Simulation summary

interstitial H near the interface of monoclinic ZrO2(001) on amorphous SiO2, 6.3 Å into the amorphous SiO2 from interface 1, bonded to 1 O at charge +1, bonded to 1 Si at charge -1 by TASK (remark: one site in one model; a metastable level in HSE06; the same calculation in HSE06 missed its lab check) => thermodynamic transition level ε(+1/0) referenced to the valence band maximum of monoclinic ZrO2 4.00 eV